Computed values

Task: estimate the r²SCAN+rVV10 result for C10H12ClN3O (P-1).
Answer: bulk modulus 15 GPa